Computed values

When a lithium-for-zinc substitution in TiZnIn2 (space group P4/mmm) (1 in 8) is calculated with HSE, the density of states within about 0.4 eV of the Fermi level is 0.282 states/eV per atom.
We ran GGA-PBEsol on neutral platinum on the niobium site in NbPt5Pd2 (space group I4/mmm) (32-atom cell) and found that its density of states within about 0.4 eV of the Fermi level is 0.992 states/eV per atom.
When an antimony-for-selenium substitution (5-fold site) in In4Se3S2 (space group C2/m) (16.7% Sb) is calculated with HSE, the density of states within about 0.4 eV of the Fermi level is 0.195 states/eV per atom.
We ran r2SCAN+SOC on a tin-for-antimony substitution in Ti10Al3Sb3 (space group P-62m) (1 in 6) and found that its density of states within about 0.4 eV of the Fermi level is 0.776 states/eV per atom.
We ran TM on a lead-for-silicon substitution (next to 4 Hf and 4 Si) in C49 hafnium disilicide (5% Pb) and found that its density of states within about 0.4 eV of the Fermi level is 0.282 states/eV per atom.
When a lanthanum-for-strontium substitution in ordered Ba0.5Sr0.5Al2 (space group F-43m) (1 in 4) is calculated with WC, the density of states within about 0.4 eV of the Fermi level is 0.516 states/eV per atom.
We ran GGA-PBEsol on Ba2Cu3BiO6 (space group P4/mmm) and found that its density of states within about 0.4 eV of the Fermi level is 0.463 states/eV per atom, its shear modulus (Hill average) is 39.07 GPa, its Young's modulus (Hill average) is 103.2 GPa, its elastic constant C11 is 193.7 GPa, its elastic constant C12 is 97.03 GPa and its elastic constant C13 is 51.52 GPa.
We ran HSE on a neutral Sb-on-Zr antisite (11-fold site) in Zr6SiSb2 (space group P31m) (27-atom cell) (remark: doubtful: the average over energy may be far from the value at the Fermi level itself, and can even change the other way) and found that its density of states within about 0.4 eV of the Fermi level is 0.379 states/eV per atom.
When Mn2Fe2CoPd2Ni (space group Fmmm) is calculated with LDA, the density of states within about 0.4 eV of the Fermi level is 1.424 states/eV per atom, the spin polarisation near the Fermi level is -9.39 % and the largest spin moment on one atom is 2.982 μB.
When neutral zinc on the lanthanum site (14-fold site) in ordered Mg0.75Zn0.25La (space group P4/mmm) (32-atom cell) is calculated with r²SCAN, the density of states within about 0.4 eV of the Fermi level is 0.968 states/eV per atom.
We ran HSE on an arsenic-for-germanium substitution in MnGaGe (space group P4/nmm) (1 in 8) and found that its density of states within about 0.4 eV of the Fermi level is 0.282 states/eV per atom, its spin polarisation near the Fermi level is -3.72 %, its net spin moment of the cell is 31.07 μB and its largest spin moment on one atom is 4.074 μB.
When Ta4VCrC4 (space group R-3m) is calculated with GGA-PBEsol, the density of states within about 0.4 eV of the Fermi level is 0.509 states/eV per atom, the spin polarisation near the Fermi level is 30.78 % and the largest spin moment on one atom is 1.344 μB.
When a neutral In-on-Tl antisite in TlInSb4 (space group P6/mmm) (36-atom cell) is calculated with GGA-PBEsol (remark: doubtful), the density of states within about 0.4 eV of the Fermi level is 0.472 states/eV per atom.
When Ru substituting for Ir (next to 12 Ir) in NbIr7 (space group Fm-3m) (1 in 28) is calculated with r²SCAN, the density of states within about 0.4 eV of the Fermi level is 0.704 states/eV per atom.
When a neutral vacancy on the titanium sublattice (site 2 of 2) in HfTi2VSi8 (space group P1) (36-atom cell) is calculated with r²SCAN, the density of states within about 0.4 eV of the Fermi level is 0.308 states/eV per atom.
We ran GGA-PBEsol on a lanthanum-for-strontium substitution in SrPt3P (space group C2/m) (1 in 6) and found that its density of states within about 0.4 eV of the Fermi level is 0.418 states/eV per atom.
When a cadmium-for-tin substitution (9-fold site) in Ba3In2Sn3 (space group Cmcm) (8.33% Cd) is calculated with r2SCAN+SOC, the density of states within about 0.4 eV of the Fermi level is 0.368 states/eV per atom.
We ran BEEF-vdW on a neutral vacancy on the titanium sublattice (site 2 of 2) in ordered Zr0.5Ti1.5N (space group Amm2) (24-atom cell) and found that its density of states within about 0.4 eV of the Fermi level is 0.646 states/eV per atom.
We ran GGA-PBEsol on a germanium-for-aluminum substitution in Sr3Al2Si2 (space group C2/m) (1 in 10) and found that its density of states within about 0.4 eV of the Fermi level is 0.374 states/eV per atom.
When a neutral vacancy on the selenium sublattice (site 2 of 7) in TaW3SSe7 (space group Pm) (24-atom cell) is calculated with rev-vdW-DF2, the density of states within about 0.4 eV of the Fermi level is 0.222 states/eV per atom.
When Y2Rh3Ge (space group R-3m) is calculated with WC, the density of states within about 0.4 eV of the Fermi level is 0.531 states/eV per atom.
When a bromine-for-tellurium substitution in Hf3S3Se2Te (space group P3m1) (1 in 4) is calculated with r2SCAN+D3(BJ)-ATM, the density of states within about 0.4 eV of the Fermi level is 0.236 states/eV per atom.
When a zinc-for-palladium substitution (site 2 of 3) in Hf4RhPd3 (space group Pm) (1 in 12) is calculated with MS-PBEl, the density of states within about 0.4 eV of the Fermi level is 0.738 states/eV per atom.
When neutral oxygen in an interstitial position in YPd7Si2 (space group I4/mmm) (30-atom cell) is calculated with GGA-PBEsol, the density of states within about 0.4 eV of the Fermi level is 0.286 states/eV per atom.
When LaAuAl2 (space group C2/m) is calculated with GGA-PBEsol, the density of states within about 0.4 eV of the Fermi level is 0.529 states/eV per atom.
We ran r²SCAN on a gadolinium-for-scandium substitution in rock-salt scandium monosulfide (1 in 16) and found that its density of states within about 0.4 eV of the Fermi level is 0.521 states/eV per atom, its spin polarisation near the Fermi level is -1.84 %, its net spin moment of the cell is 6.72 μB and its largest spin moment on one atom is 6.771 μB.
When Y6NiSb2 (space group P-62m) is calculated with HSE03, the density of states within about 0.4 eV of the Fermi level is 0.700 states/eV per atom, the spin polarisation near the Fermi level is -1.01 % and the largest spin moment on one atom is 0.411 μB.
We ran r2SCAN+rVV10 on a calcium-for-magnesium substitution (site 6 of 6) in Mg4YCu (space group Cmmm) (1 in 32) and found that its density of states within about 0.4 eV of the Fermi level is 0.503 states/eV per atom.
When a germanium-for-carbon substitution in niobium gallium carbide MAX phase (1 in 8) is calculated with LDA, the density of states within about 0.4 eV of the Fermi level is 0.461 states/eV per atom.
We ran r2SCAN+D3(BJ) on neutral xenon in an interstitial position in SrAg2Al3 (space group P6/mmm) (36-atom cell) and found that its density of states within about 0.4 eV of the Fermi level is 0.273 states/eV per atom.
We ran optB88-vdW on Y substituting for Cr in TiCr2 (space group Fd-3m) (1 in 16) and found that its density of states within about 0.4 eV of the Fermi level is 0.909 states/eV per atom.
We ran GGA-PBEsol on neutral yttrium on the gallium site (8-fold site) in YRh4NiGa2 (space group P4/mmm) (32-atom cell) and found that its density of states within about 0.4 eV of the Fermi level is 0.774 states/eV per atom, its spin polarisation near the Fermi level is -24.05 %, its net spin moment of the cell is 4.432 μB and its largest spin moment on one atom is 0.590 μB.